DFT results

A (001) slab of rooseveltite (bismuth arsenate) (O-terminated, with 2 O beneath, from the bulk band edges) was studied in HSE06, where its electron affinity (EA) equals 3.96 eV.
Within r²SCAN, a (101) slab of SrBr2·H2O (Pnma) (H-terminated, with Br, O and H beneath, from the bulk band edges) is found to have an electron affinity (EA) of 1.09 eV.